We ran r2SCAN on C7 Mo1 Sc12 [R-3, No. 148] and found that its first-neighbor distance r(Sc–C) is 2.21 angstrom and its first-neighbor distance r(Mo–C) is 2.28 angstrom.

When Nb1 O6 Sr2 V1 [C2/m, No. 12] is calculated with r2SCAN+U, the average QTAIM atomic volume of Sr is 15.8 Å3, the average QTAIM atomic volume of Nb is 8.7 Å3, the average QTAIM atomic volume of V is 7.6 Å3 and the average QTAIM atomic volume of O is 12.8 Å3.

We ran r2SCAN+rVV10 on Bi2 O1 Se2 [Cmc2_1, No. 36] and found that its number of electrons in occupied 4p states per Se atom is 4.6 and its selenium 4p band centre (filled states only, valence band top at zero) is -2.11 eV.

We ran r2SCAN+rVV10 on C4H4N2NiO10V4 [Cmcm, No. 63] and found that its number of electrons in occupied 2p states per O atom is 4.8, its oxygen 2p band centre (filled states only, valence band top at zero) is -4.65 eV, its number of electrons in occupied 2p states per N atom is 3.2, its nitrogen 2p band centre (filled states only, valence band top at zero) is -6.26 eV, its number of electrons in occupied 1s states per H atom is 0.6 and its hydrogen 1s band centre (filled states only, valence band top at zero) is -7.66 eV.

We ran HSE06 on GeNb3S6 [P63/mcm] and found that its computed band gap E_g is 0.00 eV.

When Bi1 P2 Se6 Tl1 [P2_1/c, No. 14] is calculated with r2SCAN+rVV10 shifted to the HSE06 gap, the refractive index at 589 nm at 4° to the c axis is 3.64, the refractive index n_b at 589 nm is 3.65 and the refractive index at 589 nm nearly parallel to a* is 3.71.

When Ag1 La6 Si2 [Immm, No. 71] is calculated with r2SCAN, the unscreened plasma frequency is 1.45 eV, the v_F,rms is 1.60 ×10⁵ m/s, the figure of merit ρ_0λ is 40.7 ×10⁻¹⁶ Ω m², the lowest plasma frequency ω_p is 1.28 eV, the ω_p,max is 1.64 eV and the ρ × λ (best axis) is 32.9 ×10⁻¹⁶ Ω m².

We ran r2SCAN on Ba4 Cu3 O9 Y1 [Pm-3n, No. 223] and found that its principal EFG component V_zz at the Ba site is -6.89 ×10²¹ V/m², its asymmetry parameter η of the Ba EFG tensor is 0.00, its magnitude of the Ba quadrupole coupling constant is 39.3 MHz, its highest ν_NQR(Ba) is 19.6 MHz, its principal EFG component V_zz at the Y site is 0.00 ×10²¹ V/m² and its principal EFG component V_zz at the Cu site is 5.98 ×10²¹ V/m².

We ran r2SCAN on Sc4AgGaAl2 [R-3m] and found that its principal EFG component V_zz at the Al site is 0.22 ×10²¹ V/m², its asymmetry parameter η of the Al EFG tensor is 0.00, its magnitude of the Al quadrupole coupling constant is 0.796 MHz and its highest ν_NQR(Al) is 0.239 MHz.

We ran r2SCAN on Ca2LaRuO6 [P-1] and found that its magnetic moment per atom is 0.00 Bohr magnetons per atom.

We ran r2SCAN+rVV10 on Cl2 Tl1 [I4_1/a, No. 88] and found that its energy separation between the two highest valence bands is 0.06 eV.

When P5 Zr6 [C2/m, No. 12] is calculated with r2SCAN, the average QTAIM charge of Zr is 1.56 e and the average QTAIM charge of P is -1.87 e.

We ran r2SCAN+rVV10 shifted to the HSE06 gap on Cl6 In1 Np1 Rb1 [P4_2nm, No. 102] and found that its computed onset energy in excess of the band gap E_g is 0.00 eV, its direct-transition absorption onset at α = 10 × 10⁴ cm⁻¹ is 2.51 eV, its 589 nm absorption coefficient due to k-conserving transitions is 0.00 per μm and its ideal solar cell efficiency η (thickness L = 0.5 μm, direct absorption) is 12.5 %.

We ran r2SCAN+rVV10 on Bi1 Ca1 Cu1 [P6_3/mmc, No. 194] and found that its heat of formation is -0.57 eV per atom.

We ran r2SCAN on Ba4 La1 O12 Ru3 [C2/m, No. 12] and found that its m_e* is 4.30 m₀.

We ran r2SCAN on Ca2 Ni3 Pt1 Si4 [P-4m2, No. 115] (remark: metallic, and in good metals electrons carry most of the heat) and found that its B/G is 2.19, its longitudinal elastic wave velocity (v_l) is 5.75 km s⁻¹, its transverse acoustic velocity is 3.06 km s⁻¹, its v_m is 3.42 km s⁻¹, its θ_Debye is 410 K and its amorphous limit of the lattice thermal conductivity is 1.1 W/m-K.